Calculated properties

Cs3CdO5N (P-1) was studied in r2SCAN meta-GGA, where its total magnetic moment per atom equals 0.0 μ_B/atom.
Within r2SCAN+U+rVV10, MoF4 (R-3) is found to have a total magnetic moment per atom of 0.0 μ_B/atom.
MoCrYN4 (Pmc21) was studied in r2SCAN meta-GGA, where its total magnetic moment per atom equals 0.0 μ_B/atom.
ZnSi2O5 (Pc) was studied in r2SCAN meta-GGA, where its total magnetic moment per atom equals 0.0 μ_B/atom.
Within r2SCAN meta-GGA, FeNaGe (Pmmn) is found to have a total magnetic moment per atom of 0.0 μ_B/atom.
WCo (P4/mmm) was studied in r2SCAN meta-GGA, where its total magnetic moment per atom equals 0.0 μ_B/atom.
MgCoS2 (Cm) was studied in r2SCAN+rVV10, where its total magnetic moment per atom equals 0.0 μ_B/atom.
Within r2SCAN+rVV10, InBi2Te3 (P2/m) is found to have a total magnetic moment per atom of 0.0 μ_B/atom.
Within r2SCAN+U, ScFe3MnBaO8 (P3) is found to have a total magnetic moment per atom of 0.0 μ_B/atom.
Ga (P6/mmm) was studied in r2SCAN meta-GGA, where its total magnetic moment per atom equals 0.0 μ_B/atom.
Within r2SCAN+rVV10, Yb2La2Te5 (Pnma) (remark: the magnetic order is undecided) is found to have a total magnetic moment per atom of 0.0 μ_B/atom.
SbB2CO6 (P-1) was studied in r2SCAN+rVV10, where its total magnetic moment per atom equals 0.0 μ_B/atom.